monoclinic Mn₄FeGa (C2/m) was studied in r²SCAN, where its elongation ratio of the Wulff shape equals 1.06, its ECS flatness equals 1, its percentage of total facet area from the dominant form in the equilibrium morphology equals 28 %, its Wulff-shape surface energy Σγ_hkl A_hkl/ΣA_hkl equals 1.78 J m-2, its energy of formation of a 5 nm nanocrystal equals 0.078 eV/atom and its sphericity of the Wulff shape equals 0.94.
Within r²SCAN+rVV10, the (0001) face of ecandrewsite (ZnTiO₃) is found to have an ionization potential (IP) of 6.61 eV.